When an O atom (bonded to 1 Ga and 3 Zn at 1.88 to 2.11 Å) in amorphous In-Ga-Zn oxide (In:Ga:Zn = 2:3:1) (defect-free, quenched sample 1) is calculated with r2SCAN with semicore states (remark: such values missed their lab check; a learned potential made the glass), the quadrupole coupling C_Q of ¹⁷O is -2.14 MHz.
When the Σ41 (540)[001] symmetric tilt grain boundary in bcc W is calculated with GGA-PBEsol (remark: not checked against measurements), the work of separation is 5.73 J/m².
We ran r2SCAN+rVV10 on a C atom (in CO; bonded to O, and to Co of the surface) of reacted COS (split into CO (on Co) and S (on Co and Si)) on uncovered (111) face of CoSi2 with a terminal silicon–cobalt–silicon trilayer (surface concentration Γ = 0.91 nm⁻²) (remark: other products may be lower) and found that its bond length C-O is 1.15 Å, its bond length C-Co (to the surface) is 1.74 Å and its height above the adsorbate-free surface's top heavy atom is 1.5 Å.
When the boron-boron pair (BSi–BSi) in 4H-SiC (4H polytype, charge -1, spin 1/2, on the hexagonal site of Si and the hexagonal site of Si, about C1 symmetry, nucleus: Si with 4 C at 1.87 to 1.90 Å, 1.87 Å from the atom with the most spin, mean of 2 alike) is calculated with PBEsol on HSE06 geometries, the net spin on the atom (in its Voronoi cell) is 0.013 electrons.
We ran r²SCAN on an In atom (bonded to 5 O; 2.24 Å from the defect) at interstitial H (charge -1; as a hydroxyl; nearest metals In at 2.2 Å, In at 2.4 Å, In at 2.5 Å, In at 3.0 Å and In at 3.4 Å) in amorphous In2O3 (a-In2O3) (remark: such values missed their lab check, which had only other elements; a learned potential made the glass; it may ionize in a larger cell; metals trap two of the electrons, and in HSE06 such forms are almost never as stable as charge +1) and found that its quadrupole coupling C_Q of ¹¹⁵In is 314 MHz and its field-gradient asymmetry η is 0.76.
We ran transition-state theory on rev-vdW-DF2//r2SCAN+rVV10 (no better than guessing on published processes) on the initial uptake of bis(ethylcyclopentadienyl)ruthenium after the inhibitor trimethoxy(propyl)silane (100 Pa; a layer with a one-molecule gap in each cell wherever it stays) on TiN(100) (bare) vs. a-Si3N4 (NH2: 4.3 nm⁻², NH: 4.3 nm⁻²) (precursor gas at 10 Pa) (remark: this method missed its lab check on sticking probabilities; first steps on ideal surfaces, not a film's selectivity; one patch of a glass that a learned potential made; the limits are for a further step that takes 1 s or no time; the slab has a lower form; this approach missed its lab check on selectivity) and found that its lower limit of log10 of the uptake rate on TiN(100) over that on Si3N4 (150 °C) is 14.8, its lower limit of log10 of the uptake rate on TiN(100) over that on Si3N4 (250 °C) is 12.1, its lower limit of log10 of the uptake rate on TiN(100) over that on Si3N4 (350 °C) is 10.2, its upper limit of log10 of the uptake rate on TiN(100) over that on Si3N4 (150 °C) is 18.7, its upper limit of log10 of the uptake rate on TiN(100) over that on Si3N4 (250 °C) is 15.2 and its upper limit of log10 of the uptake rate on TiN(100) over that on Si3N4 (350 °C) is 12.9.
When the product complex of the gas-phase ligand exchange Rh(acac)3 + BH3 → RhH(acac)2 + BH2OC(CH3)(CHC(CH3)(O)) (singlet; acac: acetylacetonate) is calculated with ωB97X-D3(BJ), the Rh-O distance (bond that the reaction breaks) is 4.35 Å, the Rh-O Mayer bond order (bond that the reaction breaks) is 0.00, the B-H distance (bond that the reaction breaks) is 4.15 Å, the B-H Mayer bond order (bond that the reaction breaks) is 0.00, the Rh-H distance (bond that the reaction forms) is 1.48 Å and the Rh-H Mayer bond order (bond that the reaction forms) is 0.97.
We ran ωB97M-V//ωB97X-D3(BJ) on F atom elimination upon electron attachment to isolated TaF5(NH3) yielding TaF4(NH3)⁻ as fragments held weakly together (remark: not checked against measurements) and found that its thermochemical threshold energy at 0 K is 5.11 eV.
When the aqueous equilibrium [Au(S2O3)(H2O)]⁻ + S2O3²⁻ ⇌ [Au(S2O3)2]³⁻ + H2O (ligand, in any protonation state: thiosulfate) is calculated with ωB97M-V/C-PCM//B3LYP-D4 with no outer waters (remark: the same calculation in ωB97M-V/SMD missed its lab check), the log10 of the binding constant at 25 °C is 16.9.
When the reaction [C4H9S]* + Mo(NMe2)4 → NMe2* + [C4H9S]Mo(NMe2)3 (Mo(NMe2)4 = tetrakis(dimethylamido)molybdenum) at a full inhibitor layer of butanethiol (bound by BuSH → C4H9S* + ½ H2; 5.9 per nm²), less one molecule per cell, on bare molybdenum(110) (supercell area 1.54 nm², p_gas = 10 Pa) is calculated with transition-state theory on r2SCAN+rVV10 (remark: not checked against measurements; from a constrained structure, not a true saddle; its electronic state is in doubt; the final products' energy is unknown; with estimated vibrations), the log10 of the net rate per site in s⁻¹, ignoring competing reactions (150 °C) is -75.2, the log10 of the net rate per site in s⁻¹, ignoring competing reactions (250 °C) is -61.8 and the log10 of the net rate per site in s⁻¹, ignoring competing reactions (350 °C) is -52.7.
We ran r2SCAN + Boltzmann transport with a constant relaxation time on NaCu4S4 [P-3m1] (r2SCAN structure) (remark: this method missed its lab check on Hall coefficients for a constant mean free path; so anisotropic that a polycrystal's value can lie far from the mean; numerically unsure, as it hardly conducts in one direction) and found that its ordinary weak-field Hall coefficient at 295 K (negative if electron-like) (field along a) is 10.5 ×10⁻¹⁰ m³/C, its ordinary weak-field Hall coefficient at 295 K (negative if electron-like) (field along c) is 10.6 ×10⁻¹⁰ m³/C and its ordinary weak-field Hall coefficient at 295 K (negative if electron-like) (averaged over directions) is 10.5 ×10⁻¹⁰ m³/C.
We ran CCSD(T)//ωB97X-D3(BJ) on the gas-phase dissociative electron attachment e⁻ + SnCl(NH2) → SnCl⁻ + NH2 (remark: not checked against measurements) and found that its thermochemical threshold energy at 0 K is 1.91 eV.
When the polar Pca2₁ phase of HfO2 with 6.25 cat.% Al and compensating vacancies on 1.56% of O sites ((001) film, -2% biaxial strain, one Hf30Al2O63 SQS, lowest-barrier unconstrained switching path found, 32 f.u.) is calculated with HSE06 on r2SCAN+rVV10 geometries, the computed band gap (at the transition state) is 5.49 eV.
We ran r2SCAN+rVV10 on one H2 molecule in non-crystalline Si4O5N2 (TS geometry, bottleneck site of one supercell, within a ring formed by 7 Si, 1 N and 6 O atoms, centred 1.79 Å from the closest atom of the undistorted network, shortest contact H···O = 2.20 Å) (remark: a learned potential made the glass) and found that its Bader charge of the molecule is 0.00 e, its bond length in the molecule is 0.736 Å, its largest displacement of an atom of the glass is 0.48 Å and its strain energy of the glass is 0.34 eV.
When the molybdenum–cesium neutral-atom pair in isolation (lowest-lying state found, measured from the free-atom dissociation limit) is calculated with scalar-relativistic PBE0 (remark: not checked against measurements), the interaction energy (1.4 Å apart) is 56.41 eV, the interaction energy (1.5 Å apart) is 37.99 eV, the interaction energy (1.6 Å apart) is 25.56 eV, the interaction energy (1.8 Å apart) is 11.46 eV, the interaction energy (2 Å apart) is 5.247 eV and the interaction energy (2.2 Å apart) is 2.530 eV.
We ran HSE06 on near-interface Sn_In plus H in an a-Al2O3/a-In3GaZn2O8 stack (within non-crystalline Al2O3, 0.0 Å from interface no. 1) (remark: one site in one model; one charge is only metastable; this method missed its lab check) and found that its transition level above valence band of amorphous In3GaZn2O8 (+2/+1) is 3.50 eV.
We ran LAK on r2SCAN geometries on an O atom (bonded to 2 Ga and 2 Zn at 1.91 to 2.25 Å) in amorphous Ga-Zn mixed oxide with a molar Ga-to-Zn ratio of 1:1 (defect-free, melt-quenched sample 2) (remark: such values missed their lab check; a learned potential made the glass) and found that its quadrupole coupling C_Q of ¹⁷O is 2.27 MHz.
We ran r2SCAN ΔSCF on r2SCAN+rVV10 geometries on a Si atom (in C7H9O2Si; bonded to 2 O and C, and to O of the surface) of the adsorbed product of the step O-SiPh(OMe)2* + H2O → O-SiPh(OH)(OMe)* + MeOH (earlier: SiPh(OMe)3 binds at O-H and loses OMe as MeOH) on amorphous SiO2 with 4.1 OH per nm² (coverage 0.69 per nm²) (remark: not checked against measurements; one small patch, and a learned potential made the glass; the surface is metastable, as it has a lower form; the product may have lower forms) and found that its core-level Si 2p3/2 binding-energy shift (relative to Si bonded to 3 O and C in gaseous SiPh(OMe)3) is 0.88 eV, its initial-state part of the Si 2p3/2 shift (relative to Si bonded to 3 O and C in gaseous SiPh(OMe)3) is 1.40 eV and its final-state (screening) part of the Si 2p3/2 shift (relative to Si bonded to 3 O and C in gaseous SiPh(OMe)3) is -0.52 eV.
We ran HSE06-D3(BJ)//r2SCAN+rVV10 on the reaction SiH2* → Si* + H2(g) (elimination from an adsorbed fragment; the group's H leaves with one of its own H atoms) bridging the two atoms of one dimer (Ge and Ge) on Ge monolayer on Si(001)-(2×1), bare except at the reaction site (2.36 nm² surface cell) (remark: not checked against measurements) and found that its reaction energy (to the separated products) is 1.57 eV, its reaction energy (to the adsorbed products, before desorption) is 1.46 eV and its desorption energy of the gaseous product is 0.11 eV.
We ran ωB97M-V//ωB97X-D3(BJ) on gaseous WF5(NMe3) (name: pentafluoro(trimethylamine)tungsten) (remark: not checked against measurements) and found that its adiabatic ionization energy is 7.93 eV.
We ran RPBE ΔSCF on r2SCAN+rVV10 geometries on a surface Ta atom (bonded to 5 N, and to O of the adsorbate; 0.1 Å below the adsorbate-free surface's top heavy atom; Ta-N 1.96 to 2.72 Å, Ta-adsorbate O 1.92 Å) beside reacted O3 (split into 3 × O (on Ta)) on distorted, bare (100) slab of cubic TaN (surface concentration Γ = 0.65 nm⁻²) (remark: its lab check passed, but had no case like this; the thin slab distorts; the surface is metastable, as it has a lower form; the slab is probably too thin, so it may be 0.4 eV off; its calibration, in a metal, may not carry over; other products may be lower) and found that its core-level Ta 4f7/2 binding energy (from the Fermi level, calibrated to one measured line) is 24.09 eV.
When adsorbed CH3CH2CH2CH3 on Rh(111) is calculated with rev-vdW-DF2 (remark: this method missed its lab check), the adsorption energy (negative if bound) is -0.56 eV and the formation energy (against CH4(g) and H2(g)) is 1.39 eV.
When the initial uptake of tricarbonyl(trimethylenemethane)ruthenium after the inhibitor trimethoxy(propyl)silane (100 Pa; a full layer wherever it stays) on amorphous Si3N4 surface with 4.3 NH2 and 4.3 NH groups per nm², as against an amorphous SiO2 surface with 4.1 OH groups per nm² (precursor gas at 10 Pa) is calculated with transition-state theory on optB88-vdW//r2SCAN+rVV10 (no better than guessing on published processes) (remark: r2SCAN+rVV10 missed its lab check on sticking probabilities; first steps on ideal surfaces, not a film's selectivity; one patch of a glass that a learned potential made; the limits are for a further step that takes 1 s or no time; the reference surface relaxed to a lower form; the slab has a lower form; this approach missed its lab check on selectivity), the lower limit of log10 of the uptake rate on Si3N4 over that on SiO2 (150 °C) is -7.1, the lower limit of log10 of the uptake rate on Si3N4 over that on SiO2 (250 °C) is 4.3, the lower limit of log10 of the uptake rate on Si3N4 over that on SiO2 (350 °C) is 3.9, the upper limit of log10 of the uptake rate on Si3N4 over that on SiO2 (150 °C) is -2.3, the upper limit of log10 of the uptake rate on Si3N4 over that on SiO2 (250 °C) is 9.7 and the upper limit of log10 of the uptake rate on Si3N4 over that on SiO2 (350 °C) is 8.3.
When c-Si (Fd-3m) at a substitutional Al doping level of 3.9×10²⁰ cm⁻³ (atomic fraction 0.781%) (neutral dopants arranged periodically, fixed undoped r2SCAN cell, without spin-orbit interaction) is calculated with LAK on r2SCAN geometries (remark: the same calculation in HSE06 missed its lab check), the optical effective mass (undoped host with as many holes in rigid bands) is 0.360 m_e and the unscreened plasma energy (undoped host with as many holes in rigid bands) is 1.22 eV.
We ran optB88-vdW//r2SCAN+rVV10 on the reaction O-H* + HfCl4 → O-HfCl3* + HCl at a full inhibitor layer of (dimethylamino)trimethylsilane (bound by SiMe3(NMe2) + H* → SiC3H9* + C2H7N; 2.0 per nm²), less one molecule per cell, on β-Si3N4(0001) with 6.0 OH/nm² and 6.0 NH/nm² (1.50 nm² supercell) (remark: not checked against measurements; from a constrained structure, not a true saddle; the slab has a lower form) and found that its transition-state energy (relative to the separated reactants) is -0.46 eV, its activation barrier (from the adsorbed state) is 1.44 eV and its shift of the transition-state energy by the inhibitor (inhibited less uninhibited surface, each at its best site) is -0.53 eV.
When the reaction Al-O + H2O → Al-OH + H-O of one molecule with one Al-O bond in non-crystalline HfAl2O5 (for cleavage of one typical Al–O bond of length 1.75 Å, Al center bound to 4 O, departing O bound to 1 Al and 2 Hf, angles at O of 96° and 126° to the bond) is calculated with PBE0-D3(BJ) on r2SCAN+rVV10 geometries (remark: a learned potential made the glass; the attacked bond doesn't fully break), the computed gap of the cell at Γ (at the transition state) is 6.30 eV and the computed gap of the cell at Γ (in the product) is 6.39 eV.
We ran HSE06 on Nb,N-codoped t-ZrO2 (P42/nmc) with 3.12% Nb on the cation sublattice and 1.56% N on the anion sublattice (cell and ions relaxed to zero stress, single Zr31NbO63N SQS cell) (remark: not checked against measurements) and found that its mean optical permittivity is 4.81.
When the reaction Pt(acac)2(g) + SiH3CH3(g) → PtSi(s) + 2 CH3C(O)CHCCH2(g) + HCHO(g) + 2 H2(g) + H2O(g) (acac: acetylacetonate) is calculated with ωB97M-V with measured sublimation enthalpies and rev-vdW-DF2's formation energy of the solid (remark: this method missed its lab check), the reaction enthalpy at 298 K is 2.06 eV.
We ran LAK ΔSCF on r2SCAN geometries on an O atom (neighbours Ga at 1.87 Å (which has 5 O), Zn at 1.91 Å (4 O), In at 2.10 Å (5 O); 2.56 Å from the defect) at interstitial H (charge -1; as H on metal; nearest metals Zn at 1.6 Å, In at 2.0 Å, Zn at 2.5 Å, Zn at 2.5 Å and Ga at 3.0 Å) in amorphous InGaZnO4 (a-InGaZnO4) (remark: not checked against measurements; a learned potential made the glass; usually not the lowest form at this charge; without the cell's charged background, about 0.2 eV higher per unit of positive charge) and found that its core-level O 1s binding-energy shift (relative to its element's mean in the defect-free film) is -0.47 eV.
When a surface O atom (bonded to H and Hf, and to Ga of the adsorbate; accepting an H bond from O; 0.1 Å above the adsorbate-free surface's top heavy atom) beside intact adsorbed GaMe3 on hydroxylated monoclinic HfO2(-111), with 2.3 terminal OH and 2.3 bridging OH per nm² (coverage 0.76 per nm²) is calculated with r2SCAN on r2SCAN+rVV10 geometries, the Bader charge of O (ground state) is -1.30 e and the Bader charge of O (with the core hole, counting its charge) is -0.88 e.
When the Σ11 (77-1)/(-5-57)[1-10] asymmetric tilt grain boundary in fcc Ag is calculated with r2SCAN + Landauer transport (remark: this method missed its lab check; a lower structure may exist), the specific resistance is 0.173 fΩ m², the mean electron reflection probability (incident from the (77-1) grain) is 15.2 %, the mean electron reflection probability (incident from the (-5-57) grain) is 11.4 % and the Landauer conductance per area is 0.7670 ×10¹⁵ S/m².
When the reaction Si-O + NH3 → Si-NH2 + H-O of one molecule with one Si-O bond in organosilicate glass (SiCOH) with 25% of its bridges as Si-CH2-Si (Si32C16O48H32 model) (representative scissile bond of 1.62 Å, attacked Si center 4-fold coordinated by O, departing O 2-fold by Si with a bond angle of 136°) is calculated with rev-vdW-DF2 on r2SCAN+rVV10 geometries (remark: the same calculation in r2SCAN+rVV10 missed its lab check on reaction energies; the glass is a bond-switching model), the reaction energy (from the free gas and the empty glass, negative if favourable) is 1.12 eV.